Simulation summary

The (11-20) surface of Li2CuAlAs2 in R3m (6.2 Å film) was studied in PBEsol, where its mean NN distance equals 2.447 Å, its geometric slab thickness excluding atomic radii equals 4.700 Å and its minimum nearest-neighbour distance equals 2.357 Å. The (100) facet of tetragonal ordered Mg₀.₅Zn₀.₅F₂ in P-42₁m (9.5 Å film) was studied in PBE, where its mean NN distance equals 1.989 Å, its geometric slab thickness excluding atomic radii equals 9.243 Å and its minimum nearest-neighbour distance equals 1.938 Å. Within PBEsol, the (11-20) surface of TaVC in P3m1 (7.5 Å film) is found to have a mean NN distance of 2.022 Å, a geometric slab thickness excluding atomic radii of 5.919 Å and a minimum nearest-neighbour distance of 1.945 Å. The (110) facet of rocksalt tin monoselenide (8.4 Å film) was studied in r²SCAN, where its mean NN distance equals 2.766 Å, its geometric slab thickness excluding atomic radii equals 6.715 Å and its minimum nearest-neighbour distance equals 2.765 Å. A slab cut parallel to the (100) plane of ordered W₀.₆Mo₀.₄ (about 13 Å thick ({211} on the underlying cubic axes), with Ru for the outermost W) was studied in PBE, where its mean NN distance equals 2.614 Å, its geometric thickness (center to center of the outermost atoms) equals 10.97 Å and its nearest-neighbour separation between a substitutional atom and the host film equals 2.524 Å. The (11-20) surface of CdHgSeTe in R3m (8.9 Å film) was studied in PBEsol, where its mean NN distance equals 2.645 Å, its geometric slab thickness excluding atomic radii equals 7.467 Å and its minimum nearest-neighbour distance equals 2.592 Å. Within PBE, the (110) facet of tetragonal CuBS₂ in I-42d (5.3 Å film) is found to have a mean NN distance of 1.962 Å, a geometric slab thickness excluding atomic radii of 4.365 Å and a minimum nearest-neighbour distance of 1.794 Å. Within PBE, the (110) facet of zincblende zinc sulphide in F-43m (3.9 Å film) is found to have a mean NN distance of 2.266 Å, a geometric slab thickness excluding atomic radii of 2.211 Å and a minimum nearest-neighbour distance of 2.266 Å.